Calculated properties

We ran transition-state theory with Eckart tunneling on r²SCAN-D4//ωB97X-D3(BJ) on the gas-phase protolysis Rh(EtCp)(CO)2 + HCl → RhCl(CO)2 + EtCpH (EtCpH: 1-ethylcyclopentadiene) (remark: the same calculation in ωB97M-V missed its lab check on rates) and found that its log10 of the bimolecular rate constant in cm³/(molecule·s) at 100 °C (high-pressure limit) is -24.9, its log10 of the bimolecular rate constant in cm³/(molecule·s) at 200 °C (high-pressure limit) is -22.5, its log10 of the bimolecular rate constant in cm³/(molecule·s) at 300 °C (high-pressure limit) is -20.9 and its log10 of the bimolecular rate constant in cm³/(molecule·s) at 400 °C (high-pressure limit) is -19.8.
We ran RPBE//r²SCAN+rVV10 on the reaction O-SiMe(NMe2)2* + NH3 → O-SiMe(NH2)(NMe2)* + HNMe2 (co-reactant's ligand exchange; following O-H* + SiMe(NMe2)3 → O-SiMe(NMe2)2* + HNMe2; the grafted Si is bonded to one O of the surface) on α-cristobalite SiO2(101) with a single-silanol surface concentration of 4.9 × 10¹⁴ cm⁻² (1.63 nm² surface cell) (remark: r2SCAN+rVV10 missed its lab check on barriers; a higher saddle may lie on the way; a lower path may exist) and found that its activation energy from the adsorbed state is 2.09 eV, its transition-state energy relative to the separated reactants is 1.75 eV and its backward activation energy from the adsorbed product complex is 2.03 eV.
We ran r²SCAN on r²SCAN+rVV10 geometries on the reaction Se-Se + HBr → Se-Br + H-Se of one molecule with one Se-Se bond in amorphous GeSe2 (at one 2.34 Å bond picked for a low transition state and for a low product, with the attacked Se bonded to 1 Se and 1 Ge, and the leaving Se to 1 Se and 1 Ge at an angle of 101° to the bond) (remark: barely checked against measurements; a learned potential made the glass; other bonds change too; probably about 0.2 eV too low, to judge by coupled cluster on molecules; the highest of 2 saddles; counted from a lower form of the glass) and found that its energy of the activated complex relative to the free gas and the bare glass is 0.97 eV.
We ran DFT-PBEsol on the platinum impurity atom on the (111) facet of Cu [Fm-3m, cubic] (Pt adsorbed at a terrace fcc site, one atom every 7.6 Å along the step direction, unreconstructed stepped (332) surface with 11.7 Å wide terraces separated by close-packed, {111}-microfaceted B steps) and found that its height relative to the unrelaxed terrace is 1.80 Å and its d_min(Pt-Cu) is 2.40 Å.
When oxygen vacancy in amorphous In–Ga–O (In:Ga = 3:1) (N = 180 atoms, sample 6) is calculated with r²SCAN + transition-state theory (remark: a learned potential made the glass; not checked against measurements; corrected for the glass's own relaxation), the log10 of the defect diffusion coefficient in cm²/s at 200 °C, with the Fermi level at the CBM and trapping at charge 0 is -14.6.
When a surface Mo atom (bonded to 10 Mo, and to 2 O and C of the adsorbate; 0.2 Å above the adsorbate-free surface's top heavy atom) beside the adsorbed product of the step CCTBA → CO* + C11H10Co2O5* (CCTBA dissociates at its Co-C bond) on bare Mo(110) slab (surface concentration Γ = 0.89 nm⁻²) is calculated with r²SCAN ΔSCF on r²SCAN+rVV10 geometries (remark: its lab check passed, but had no case like this; the product may have lower forms), the EB(Mo 3d5/2) (EF = 0, calibrated to one experimental line) is 228.05 eV, the ΔEB(Mo 3d5/2) relative to the substrate line is 0.16 eV, the Mo 3d5/2 initial-state shift vs. the substrate line is 0.30 eV and the final-state contribution to the Mo 3d5/2 core-level shift relative to the substrate peak is -0.14 eV.
We ran DD-PBE0 on HSE06 geometries on Cr incorporated on the Ge sublattice (CrGe) in rutile GeO2 [P42/mnm, tetragonal] (charge +1, spin 1/2, about D2h symmetry, nucleus: Ge with 6 O at 1.86 to 1.90 Å, 2.89 Å from the atom with the most spin, mean of 2 alike) (remark: the isotropic part lacks core polarization) and found that its ⁷³Ge Fermi contact hyperfine interaction is -22.6 MHz and its b(⁷³Ge) (hyperfine tensor with A∥ = a + 2b) is -0.76 MHz.
We ran r²SCAN on r²SCAN+rVV10 geometries on a Xe atom (no bond to the surface) of reacted XeF2 (split into Xe (with no bond to the surface) and 2 × F (on Ti)) on surface-hydroxylated anatase TiO2(001) (4.7 OH_t/nm²) (surface concentration Γ = 0.78 nm⁻²) (remark: the real surface's full reconstruction is left out; other products may be lower) and found that its atoms-in-molecules (AIM) charge on Xe in the ground state is 0.02 e, its q_Bader(Xe) with the core hole (hole charge included) is 0.98 e and its core-hole-induced increase in the adsorbate's Bader electron count (overestimates CT) is 0.10.
We ran rev-vdW-DF2 on H atom on Al-terminated θ-CuAl2 (001) in the presence of 7.5 adsorbed I per nm² (1.46 nm² surface supercell) (remark: this method missed its lab check on clean surfaces; the surface itself rearranges; may include a further rebuilding of the surface) and found that its formation energy w.r.t. H2 gas is 0.03 eV and its weakening of adsorption relative to the clean surface (positive if weaker) is 0.12 eV.
When the reaction HCl(g) → Cl(surface) + 1/2 H2(g) on Cl adsorbed on clean Ir(100), coverage 3.4 nm⁻² (surface unit cell of 1.18 nm²) is calculated with r²SCAN+rVV10 (remark: this method missed its lab check), the average reaction energy from zero to this coverage is -1.38 eV.
We ran RPBE//rev-vdW-DF2 on the elementary step SiF2CH3* → SiFCH3* + F* at the Co/Si-terminated (110) surface of CoSi2 and found that its energy barrier for the surface reaction from the adsorbed initial state is 0.48 eV.
We ran rev-vdW-DF2 on adsorbed H2 on IrAl(110) (mixed Al/Ir termination, Al precoverage 3.9 nm⁻²) (1.02 nm² surface supercell) and found that its intra-adsorbate H–H bond length is 0.75 Å.